C₁₀H₈N₂O₂Se (P1̄, triclinic); rVV10; ΔEf: -0.09 eV/atom
Pt₅Ag₄ (I4/m, tetragonal); SevenNet-l3i5 (machine-learned potential); ΔEf: 0.04 eV/atom